DFT results

Within DFT-PBEsol, PtTaGe in P2₁/m, #11 is found to have a Debye temperature (elastic) of 293.1 K.

Within PET-OMat-S (machine-learned potential), SnInCu₂ in Amm2, #38 is found to have a Debye temperature (elastic) of 228.9 K.

AuCaAs in P6̄m2, #187 was studied in DFT-r2SCAN, where its Debye temperature (elastic) equals 227.1 K.

CuTa in R3̄m, #166 was studied in ADP (force field) (remark: doubtful: it relaxed to a cell whose proportions differ from the given one's by over 8%), where its Debye temperature (elastic) equals 291.5 K.

Within DFT-PBEsol, Na3PSe4 in Pmn21 (on the lattice of Ag3PSe4) is found to have a Debye temperature (elastic) of 152.5 K.

GaMg₂N in R3̄m, #166 was studied in BEEF-vdW, where its Debye temperature (elastic) equals 401.7 K.

PbZrCa₂O₆ in P2₁/c, #14 was studied in SevenNet-0 (machine-learned potential), where its Debye temperature (elastic) equals 452.7 K.

Within DFT-r2SCAN, BeNa2GeO4 in I-4 is found to have a Debye temperature (elastic) of 534.4 K.

Within DFT-PBEsol, ordered Mg₀.₅Cd₀.₅Te in P4/mmm, #123 is found to have a Debye temperature (elastic) of 225.8 K.

La₄SbP₂Te in P2/m, #10 (on the lattice of La4SbP2Se) was studied in DFT-HSE06, where its Debye temperature (elastic) equals 286.5 K.

Within DFT-PBEsol, PtSrO₃ in P6₃22, #182 is found to have a Debye temperature (elastic) of 325.2 K.

Within DFT-PBEsol, Ru2Ta2C3 in C2/m is found to have a Debye temperature (elastic) of 467.6 K.